DFT results

Task: estimate the r²SCAN+rVV10 result for ZrI2 (zirconium diiodide) (space group R3m).
Answer: r2SCAN Boltzmann-transport lattice thermal conductivity κ_l along the best-conducting direction at 300 K 13.14 W/(m K)

Q: What does r²SCAN+rVV10 give for WOI2Br (space group P4_2/mnm) (temperature: 300)?
A: The r2SCAN Boltzmann-transport lattice thermal conductivity κ_l along the best-conducting direction at 300 K is 19.62 W/(m K), the direction-averaged phonon thermal conductivity of the isotopically pure crystal at 300 K from the Boltzmann transport equation with r2SCAN is 6.99 W/(m K), the Γ_4ph/Γ_total of heat-carrying phonons at 300 K (r2SCAN, BTE) is 6.0 %, the cutoff MFP giving half of the total lattice thermal conductivity at 300 K by the BTE with the r2SCAN meta-GGA is 35.1 nm, the r2SCAN phonon thermal conductivity in the a direction at 300 K from Boltzmann transport theory is 0.49 W/(m K) and the lattice thermal conductivity along the b axis at 300 K (BTE, r2SCAN) is 0.49 W/(m K).

Q: What does r²SCAN give for FeB2 (iron diboride) (space group Pnma)?
A: The r2SCAN Boltzmann-transport lattice thermal conductivity κ_l along the best-conducting direction at 300 K is 57.00 W/(m K).

Q: What does r²SCAN+rVV10 give for GaZnCuSe3 (space group Cm) (temperature: 300)?
A: The r2SCAN Boltzmann-transport lattice thermal conductivity κ_l along the best-conducting direction at 300 K is 9.49 W/(m K), the direction-averaged phonon thermal conductivity of the isotopically pure crystal at 300 K from the Boltzmann transport equation with r2SCAN is 9.10 W/(m K), the Γ_4ph/Γ_total of heat-carrying phonons at 300 K (r2SCAN, BTE) is 14.0 %, the cutoff MFP giving half of the total lattice thermal conductivity at 300 K by the BTE with the r2SCAN meta-GGA is 142.7 nm, the r2SCAN phonon thermal conductivity in the a direction at 300 K from Boltzmann transport theory is 8.87 W/(m K) and the lattice thermal conductivity along the b axis at 300 K (BTE, r2SCAN) is 9.49 W/(m K).

Task: estimate the r²SCAN+rVV10 result for BeHg2Te3 (space group Cc) (temperature: 300).
Answer: r2SCAN Boltzmann-transport lattice thermal conductivity κ_l along the best-conducting direction at 300 K 0.73 W/(m K), direction-averaged phonon thermal conductivity of the isotopically pure crystal at 300 K from the Boltzmann transport equation with r2SCAN 0.66 W/(m K), Γ_4ph/Γ_total of heat-carrying phonons at 300 K (r2SCAN, BTE) 30.4 %, cutoff MFP giving half of the total lattice thermal conductivity at 300 K by the BTE with the r2SCAN meta-GGA 47.4 nm, r2SCAN phonon thermal conductivity in the a direction at 300 K from Boltzmann transport theory 0.66 W/(m K) and lattice thermal conductivity along the b axis at 300 K (BTE, r2SCAN) 0.59 W/(m K)

Task: estimate the r²SCAN result for Sr3GeN3 (space group R-3).
Answer: r2SCAN Boltzmann-transport lattice thermal conductivity κ_l along the best-conducting direction at 300 K 4.94 W/(m K)

Task: estimate the r²SCAN+rVV10 result for Al4Sb3As (space group P-43m).
Answer: r2SCAN Boltzmann-transport lattice thermal conductivity κ_l along the best-conducting direction at 300 K 43.72 W/(m K)

Q: What does r²SCAN+rVV10 give for Th2N2S (space group P-3m1)?
A: The r2SCAN Boltzmann-transport lattice thermal conductivity κ_l along the best-conducting direction at 300 K is 23.32 W/(m K).

Task: estimate the r²SCAN+rVV10 result for Al4CdSb4S (space group I-4) (temperature: 300).
Answer: r2SCAN Boltzmann-transport lattice thermal conductivity κ_l along the best-conducting direction at 300 K 7.01 W/(m K), direction-averaged phonon thermal conductivity of the isotopically pure crystal at 300 K from the Boltzmann transport equation with r2SCAN 6.66 W/(m K), Γ_4ph/Γ_total of heat-carrying phonons at 300 K (r2SCAN, BTE) 10.5 %, cutoff MFP giving half of the total lattice thermal conductivity at 300 K by the BTE with the r2SCAN meta-GGA 360.9 nm, r2SCAN phonon thermal conductivity in the a direction at 300 K from Boltzmann transport theory 7.01 W/(m K) and lattice thermal conductivity along the b axis at 300 K (BTE, r2SCAN) 7.01 W/(m K)

Q: What does r²SCAN+rVV10 give for KAlSb4 (space group Pnma)?
A: The r2SCAN Boltzmann-transport lattice thermal conductivity κ_l along the best-conducting direction at 300 K is 3.30 W/(m K) and the isotope effect P = κ_pure/κ_nat − 1 on the lattice thermal conductivity at 300 K in vdW-corrected r2SCAN is 1.38 %.

Task: estimate the r²SCAN result for TiSi2O6 (space group C2/c).
Answer: r2SCAN Boltzmann-transport lattice thermal conductivity κ_l along the best-conducting direction at 300 K 13.76 W/(m K)

Task: estimate the r²SCAN+rVV10 result for Mo2SeS3 (space group P3m1).
Answer: r2SCAN Boltzmann-transport lattice thermal conductivity κ_l along the best-conducting direction at 300 K 81.78 W/(m K)

Task: estimate the r²SCAN result for ZnCu2O4 (space group I4_1/amd) (temperature: 300).
Answer: r2SCAN Boltzmann-transport lattice thermal conductivity κ_l along the best-conducting direction at 300 K 32.49 W/(m K), direction-averaged phonon thermal conductivity of the isotopically pure crystal at 300 K from the Boltzmann transport equation with r2SCAN 25.00 W/(m K), Γ_4ph/Γ_total of heat-carrying phonons at 300 K (r2SCAN, BTE) 6.3 %, cutoff MFP giving half of the total lattice thermal conductivity at 300 K by the BTE with the r2SCAN meta-GGA 50.4 nm, r2SCAN phonon thermal conductivity in the a direction at 300 K from Boltzmann transport theory 32.49 W/(m K) and lattice thermal conductivity along the b axis at 300 K (BTE, r2SCAN) 32.49 W/(m K)

Q: What does r²SCAN give for Li2ZnGeO4 (lithium zinc germanate) (space group Pc)?
A: The r2SCAN Boltzmann-transport lattice thermal conductivity κ_l along the best-conducting direction at 300 K is 15.25 W/(m K).

Q: What does r²SCAN give for V4SrBaN8 (space group P-31m)?
A: The r2SCAN Boltzmann-transport lattice thermal conductivity κ_l along the best-conducting direction at 300 K is 7.04 W/(m K).

Q: What does r²SCAN give for Sn7GeO16 (space group Immm)?
A: The r2SCAN Boltzmann-transport lattice thermal conductivity κ_l along the best-conducting direction at 300 K is 29.01 W/(m K).

Task: estimate the r²SCAN result for Bi2Mg2Sr (space group P-3m1).
Answer: r2SCAN Boltzmann-transport lattice thermal conductivity κ_l along the best-conducting direction at 300 K 5.31 W/(m K)

Q: What does r²SCAN give for TiCu2Cs2Se4 (space group P4_2/mcm)?
A: The r2SCAN Boltzmann-transport lattice thermal conductivity κ_l along the best-conducting direction at 300 K is 1.62 W/(m K).

Q: What does r²SCAN give for CdMgSi2P4 (space group I-4)?
A: The r2SCAN Boltzmann-transport lattice thermal conductivity κ_l along the best-conducting direction at 300 K is 13.95 W/(m K).

Q: What does r²SCAN give for GaMg2CuSe4 (space group I-4) (temperature: 300)?
A: The r2SCAN Boltzmann-transport lattice thermal conductivity κ_l along the best-conducting direction at 300 K is 6.60 W/(m K), the direction-averaged phonon thermal conductivity of the isotopically pure crystal at 300 K from the Boltzmann transport equation with r2SCAN is 6.62 W/(m K), the Γ_4ph/Γ_total of heat-carrying phonons at 300 K (r2SCAN, BTE) is 15.4 %, the cutoff MFP giving half of the total lattice thermal conductivity at 300 K by the BTE with the r2SCAN meta-GGA is 122.8 nm, the r2SCAN phonon thermal conductivity in the a direction at 300 K from Boltzmann transport theory is 6.60 W/(m K) and the lattice thermal conductivity along the b axis at 300 K (BTE, r2SCAN) is 6.60 W/(m K).

Q: What does r²SCAN give for CsDyBeTe3 (space group Cmcm)?
A: The r2SCAN Boltzmann-transport lattice thermal conductivity κ_l along the best-conducting direction at 300 K is 1.34 W/(m K).

Task: estimate the r²SCAN result for MgCrO4 (magnesium chromate) (space group Cmcm).
Answer: r2SCAN Boltzmann-transport lattice thermal conductivity κ_l along the best-conducting direction at 300 K 13.30 W/(m K) and lattice thermal conductivity enhancement on isotopic purification at 300 K (r2SCAN) 1.01 %

Q: What does r²SCAN give for Ca2Ge3O8 (space group C2/m)?
A: The r2SCAN Boltzmann-transport lattice thermal conductivity κ_l along the best-conducting direction at 300 K is 10.06 W/(m K).

Q: What does r²SCAN+rVV10 give for Rb2Mg2Te3 (space group C2/c)?
A: The r2SCAN Boltzmann-transport lattice thermal conductivity κ_l along the best-conducting direction at 300 K is 0.64 W/(m K).